DFT-r2SCAN run on As2 Be1 Pb1 in R3m, no. 160 finished: density of states within about 0.4 eV of the Fermi energy = 0.106 states/eV per atom
rev-vdW-DF2 run on In1 Li1 O1 in P4/mmm, no. 123, Zn at the In position (Zn_In), -1.5% biaxial strain in the (001) plane (indexed on the ordered cell), 1 in 8 finished: density of states within about 0.4 eV of the Fermi energy = 0.173 states/eV per atom
SCAN run on Al6 Ti1 W1 in P4/mmm, no. 123 finished: density of states within about 0.4 eV of the Fermi energy = 0.301 states/eV per atom
DFT-PBEsol run on As1 Ga1 In1 Sb1 in R3m, no. 160, ε_biaxial = +1.5%, strain plane (0001) in the ordered-cell basis finished: density of states within about 0.4 eV of the Fermi energy = 0.107 states/eV per atom